Computed values

Cu3Au(100) covered by YSi(001) / r²SCAN+rVV10 / work of separation 2.59 J/m² / minimum interfacial distance 2.31 angstrom / Φ(film) − Φ(substrate) -1.39 eV
CdAs2(110) covered by SrGa4O7(100) / r²SCAN+rVV10 / work of separation 1.28 J/m² / minimum interfacial distance 2.15 angstrom / interfacial dipole energy 1.50 eV
Bi2O2Te(101) covered by InS(010) / r²SCAN+rVV10 / work of separation 0.304 J/m² / minimum interfacial distance 3.12 angstrom / interfacial dipole energy 0.828 eV
BaNb7O9(001) covered by Ti(10-10) / r²SCAN+rVV10 / work of separation 2.89 J/m² / minimum interfacial distance 1.98 angstrom / Φ(film) − Φ(substrate) 0.893 eV
P-4m2 AlGaAs2(100) [zincblende (110)] on Amm2 BaTiO3(010) / r²SCAN+rVV10 / work of separation 1.65 J/m² / minimum interfacial distance 1.81 angstrom / interfacial dipole energy 1.82 eV
NaI(100) covered by BeAl2O4(010) / r²SCAN+rVV10 / work of separation 0.662 J/m² / minimum interfacial distance 2.34 angstrom / interfacial dipole energy 0.112 eV
hexagonal MoS2(0001) covered by BaSiO3(001) / r²SCAN+rVV10 / work of separation 0.340 J/m² / minimum interfacial distance 2.98 angstrom / interfacial dipole energy -0.479 eV
cubic SrZrO3(100) covered by RuSe2(100) / r²SCAN+rVV10 / work of separation 0.766 J/m² / minimum interfacial distance 2.90 angstrom / interfacial dipole energy 1.79 eV
tetragonal GeO2(100) covered by Cu2CdSnTe4(001) / r²SCAN+rVV10 / work of separation 0.431 J/m² / minimum interfacial distance 2.14 angstrom / interfacial dipole energy -0.893 eV
Ga(010)/YOF(0001) stack / r²SCAN+rVV10 (remark: this method failed a lab check: a work of adhesion's change between two substrates) / work of separation 0.320 J/m² / adhesion energy W_ad (capped at twice the metal's surface energy) 0.320 J/m² / Young contact angle θ_Y 139 degrees
Li2Se(110) covered by YSe(100) / r²SCAN+rVV10 (remark: this method failed a lab check: work of separation) / work of separation 0.812 J/m²
MgSb2O6(101) covered by W2C(010) / r²SCAN+rVV10 (remark: this method failed a lab check: work of separation) / work of separation 3.27 J/m²
YScO3(110) covered by ZnSiN2(010) / r²SCAN+rVV10 / work of separation 2.56 J/m² / minimum interfacial distance 1.67 angstrom / interfacial dipole energy 2.72 eV
Ag(111) covered by Nb3B2(110) / r²SCAN+rVV10 / work of separation 2.86 J/m² / minimum interfacial distance 2.68 angstrom / Φ(film) − Φ(substrate) 0.295 eV
CuAl(10-1) covered by NiSi2(110) / r²SCAN+rVV10 / work of separation 2.04 J/m² / minimum interfacial distance 2.21 angstrom / Φ(film) − Φ(substrate) 0.339 eV
Si3Ge(112) [diamond structure (110)] covered by CsBr(110) / r²SCAN+rVV10 / work of separation 0.309 J/m² / minimum interfacial distance 2.38 angstrom / interfacial dipole energy -1.72 eV
Fm-3m Ni(111) on P6222 TaGe2(0001) / r²SCAN+rVV10 / work of separation 3.89 J/m² / minimum interfacial distance 2.25 angstrom / Φ(film) − Φ(substrate) 0.413 eV
Pd(111) on C-ended WC(0001) (tungsten carbide structure) / r²SCAN+rVV10 / work of separation 4.79 J/m² / adhesion energy W_ad (capped at twice the metal's surface energy) 3.78 J/m² / Young contact angle θ_Y 0 degrees / interfacial spacing d 1.57 angstrom
ZrAl3(001) covered by MoC(10-10) / r²SCAN+rVV10 / work of separation 4.62 J/m² / minimum interfacial distance 2.15 angstrom / Φ(film) − Φ(substrate) 1.28 eV
R-3m GaGeTe(0001) on P-3c1 Mg4Nb2O9(0001) / r²SCAN+rVV10 / work of separation 0.394 J/m² / minimum interfacial distance 3.04 angstrom / interfacial dipole energy 0.303 eV
TiC(100) covered by FePd(001) / r²SCAN+rVV10 / work of separation 3.51 J/m² / minimum interfacial distance 2.00 angstrom / Φ(film) − Φ(substrate) -0.173 eV
cubic LaAlO3(110) covered by PbS(110) / r²SCAN+rVV10 / work of separation 0.657 J/m² / minimum interfacial distance 2.34 angstrom / interfacial dipole energy -0.580 eV
VFeSb(100) covered by CuGaO2(01-12) / r²SCAN+rVV10 / work of separation 1.38 J/m² / minimum interfacial distance 2.05 angstrom / interfacial dipole energy 0.331 eV
Sn(100)/TiN(110) stack / r²SCAN+rVV10 / work of separation 1.99 J/m² / adhesion energy W_ad (capped at twice the metal's surface energy) 1.19 J/m² / Young contact angle θ_Y 0 degrees / interfacial spacing d 2.29 angstrom